First-principles data

When the gas-phase reaction NbCl3 → NbCl2 + Cl is calculated with CCSD(T)//PBE0-D3(BJ) (remark: not checked against measurements), the reaction enthalpy at 298 K is 408.9 kJ/mol.